PBEsol run on MoNbB2 (Amm2) finished: E_form = -0.71 eV atom⁻¹
r²SCAN run on Au2V (Immm) (remark: not the ground state; doubtful: it relaxed to a cell whose proportions differ from the given one's by over 8%) finished: lowest zone-center optical phonon frequency (negative if imaginary) = 111.7 cm-1
PBEsol run on Pd3Hf2Si4 (P-3m1), on the lattice of Hf2Ni3Si4 finished: spectral reflectance at 589 nm = 45.22 %, refractive index at 589 nm = 3.424, imaginary part of the refractive index at 589 nm = 2.330, refractive index at 193 nm = 1.633, imaginary part of the refractive index at 193 nm = 1.997
r²SCAN run on Sr5N2Se2 (C2/m), at 4 GPa finished: harmonic mean of the directional hole effective masses = 1.183 m_0